1. Au2Pd6Re (space group C2/m, #12): r2SCAN meta-GGA electronic DOS in a window of about ±0.2 eV centered on the Fermi energy 1.086 states/eV per atom
2. Cu6GaSb (space group Pmm2, #25): WC electronic DOS in a window of about ±0.2 eV centered on the Fermi energy 0.271 states/eV per atom
3. Bi2Hf3P2Zr (space group P3m1, #156): DFT-LDA electronic DOS in a window of about ±0.2 eV centered on the Fermi energy 0.278 states/eV per atom
4. NiRhV2 (space group P4/mmm, #123): HSE06 hybrid DFT electronic DOS in a window of about ±0.2 eV centered on the Fermi energy 0.711 states/eV per atom, ⟨v_F⟩ 4.859 10⁵ m/s
5. Co2Ga2HfIr2Ti (space group P-4m2, #115), lattice parameters set to HfMnIr2Co2Ga2 values: mBEEF electronic DOS in a window of about ±0.2 eV centered on the Fermi energy 0.256 states/eV per atom, DOS spin polarization near E_F 95.86 %, largest single-site spin moment (m_max) 1.268 μB
6. CoCu2Ti4 (space group R-3m, #166), lattice parameters set to CoCu2Al4 values: HSE06 hybrid DFT electronic DOS in a window of about ±0.2 eV centered on the Fermi energy 0.584 states/eV per atom
7. Ca2Pt (space group R-3m), on the lattice of Ba2Pt: r2SCAN meta-GGA electronic DOS in a window of about ±0.2 eV centered on the Fermi energy 0.485 states/eV per atom, ⟨v_F⟩ 4.257 10⁵ m/s
8. Nb3Pt2 (space group P63/mmc, #194): HISS electronic DOS in a window of about ±0.2 eV centered on the Fermi energy 0.597 states/eV per atom
9. FeMn2Ni3 (space group P4/mmm, #123): DFT-LDA electronic DOS in a window of about ±0.2 eV centered on the Fermi energy 1.459 states/eV per atom, DOS spin polarization near E_F -4.03 %, largest single-site spin moment (m_max) 2.083 μB
10. GaNi6Ta (space group P4/mmm, #123): GGA-PBEsol electronic DOS in a window of about ±0.2 eV centered on the Fermi energy 0.215 states/eV per atom
11. In2SSnTe2 (space group P3m1, #156): optPBE-vdW electronic DOS in a window of about ±0.2 eV centered on the Fermi energy 0.236 states/eV per atom
12. La3O (space group P6322, #182), lattice parameters set to Y3O values: r2SCAN+SOC electronic DOS in a window of about ±0.2 eV centered on the Fermi energy 1.048 states/eV per atom
13. Pd3Pt2RuSi3 (space group Amm2, #38): GGA-PBEsol electronic DOS in a window of about ±0.2 eV centered on the Fermi energy 0.513 states/eV per atom, G_Hill 57.79 GPa, Hill-averaged Young's modulus 159.2 GPa, Poisson's ratio (Hill) 0.378, speed of sound (longitudinal, polycrystalline) 5.004 km s⁻¹, v_t (polycrystal) 2.220 km s⁻¹
14. Cu2PbS2Se2Zn (space group Fmm2, #42): DFT-LDA electronic DOS in a window of about ±0.2 eV centered on the Fermi energy 0.279 states/eV per atom
15. Br5ClCrCs2 (space group I4mm, #107), ε_biax = +2.4% in the (001) plane: r2SCAN meta-GGA electronic DOS in a window of about ±0.2 eV centered on the Fermi energy 1.347 states/eV per atom, DOS spin polarization near E_F 59.29 %, largest single-site spin moment (m_max) 2.844 μB, strain energy 2.533 meV per atom, mean in-plane normal stress in the tension-positive convention 0.247 GPa
16. Hf2V3Rh (space group R-3m), -1% biaxial strain in the (0001) plane: r2SCAN+SOC electronic DOS in a window of about ±0.2 eV centered on the Fermi energy 0.617 states/eV per atom, strain energy 2.636 meV per atom, mean in-plane normal stress in the tension-positive convention -2.509 GPa
17. In2O4SiZn (space group C2/m, #12), +4.5% biaxial strain in (001), no Poisson relaxation: SCAN+rVV10 electronic DOS in a window of about ±0.2 eV centered on the Fermi energy 0.048 states/eV per atom
18. AuInSb (space group F-43m, #216): WC electronic DOS in a window of about ±0.2 eV centered on the Fermi energy 0.555 states/eV per atom, ⟨v_F⟩ 8.049 10⁵ m/s
19. Cu2Te (space group Cmcm, #63), ε_biax = -2% in the (010) plane: mBEEF electronic DOS in a window of about ±0.2 eV centered on the Fermi energy 0.432 states/eV per atom
20. Cl6FeMg (space group R-3, #148): GGA-PBEsol (remark: doubtful: the average over energy may be far from the value at the Fermi level itself, and can even change the other way) electronic DOS in a window of about ±0.2 eV centered on the Fermi energy 0.648 states/eV per atom
21. Al3NiPtRh (space group P4mm, #99): HISS+SOC electronic DOS in a window of about ±0.2 eV centered on the Fermi energy 0.221 states/eV per atom
22. RuAuCu4 (space group Pmmm): r2SCAN meta-GGA electronic DOS in a window of about ±0.2 eV centered on the Fermi energy 0.597 states/eV per atom
23. Cu7Nb (space group Fm-3m, #225): DFT-LDA electronic DOS in a window of about ±0.2 eV centered on the Fermi energy 0.943 states/eV per atom, DOS spin polarization near E_F 5.47 %, largest single-site spin moment (m_max) 0.516 μB
24. ordered Sn0.6Si0.4 (space group R-3m, #166), ε_biax = -1% in the (0001) plane: SCAN electronic DOS in a window of about ±0.2 eV centered on the Fermi energy 0.055 states/eV per atom
25. N2RuTaZr (space group R3m, #160): GGA-PBEsol electronic DOS in a window of about ±0.2 eV centered on the Fermi energy 0.561 states/eV per atom
26. MoS4Se2Ta2 (space group P-6m2, #187), ε_biax = -1.5% in the (0001) plane: DFT-LDA electronic DOS in a window of about ±0.2 eV centered on the Fermi energy 0.564 states/eV per atom, strain energy 7.203 meV per atom, mean in-plane normal stress in the tension-positive convention -4.029 GPa
27. CoLaPSi (space group P4/nmm, #129), lattice parameters set to LaIrSiP values: r2SCAN meta-GGA electronic DOS in a window of about ±0.2 eV centered on the Fermi energy 0.433 states/eV per atom, DOS spin polarization near E_F 20.46 %, G_Hill 44.73 GPa, Hill-averaged Young's modulus 108.8 GPa, single-crystal elastic constant C11 173.0 GPa, single-crystal elastic constant C12 43.79 GPa
28. RuCo2Ni (space group Cm): BLYP electronic DOS in a window of about ±0.2 eV centered on the Fermi energy 1.444 states/eV per atom, ⟨v_F⟩ 2.497 10⁵ m/s, DOS spin polarization near E_F -7.17 %, largest single-site spin moment (m_max) 1.274 μB
29. MnP-type ZrTe (space group Pnma), at 1 GPa: r2SCAN meta-GGA electronic DOS in a window of about ±0.2 eV centered on the Fermi energy 0.385 states/eV per atom
30. Mo3Ti4 (space group Cm, #8), at p = 10 GPa: r2SCAN+D3(BJ) electronic DOS in a window of about ±0.2 eV centered on the Fermi energy 1.049 states/eV per atom
31. Fe2PtV3 (space group P3m1, #156): OFR2 (remark: doubtful) electronic DOS in a window of about ±0.2 eV centered on the Fermi energy 1.247 states/eV per atom, DOS spin polarization near E_F -18.31 %, largest single-site spin moment (m_max) 2.450 μB
32. GePt3Sc (space group P4mm, #99): PBEsol+U electronic DOS in a window of about ±0.2 eV centered on the Fermi energy 0.367 states/eV per atom